## N5Ti3Zr2 in C2/m, neutral N monovacancy (next to 2 Ti and 4 Zr), 30-atom simulation cell
r2SCAN+rVV10 results
N(E) within ~0.4 eV of EF: 0.417 states/eV per atom

## MoSi in P2_13
LDA results
remark: doubtful: the average over energy may be far from the value at the Fermi level itself, and can even change the other way
N(E) within ~0.4 eV of EF: 0.652 states/eV per atom

## IrPt7 in Cmmm, neutral Ir monovacancy, 32-atom simulation cell
PBEsol results
N(E) within ~0.4 eV of EF: 1.439 states/eV per atom

## BaPd2As2 in P4/mmm
LDA results
N(E) within ~0.4 eV of EF: 0.525 states/eV per atom

## B1 CGe, N-on-C substitution, on 1 of 16 sublattice sites
optB86b-vdW results
N(E) within ~0.4 eV of EF: 0.319 states/eV per atom

## Ag4AuIn5Sn2 in Cm
PW91 results
N(E) within ~0.4 eV of EF: 0.406 states/eV per atom

## rock-salt TiN in Fm-3m, S substituting for N, 1 in 16
PBEsol results
N(E) within ~0.4 eV of EF: 0.409 states/eV per atom

## HfO8TiV2 in Cmm2
r2SCAN results
N(E) within ~0.4 eV of EF: 0.276 states/eV per atom
spin polarization P close to the Fermi level: 99.42 %
highest spin magnetic moment among all atomic sites: 1.071 μ_B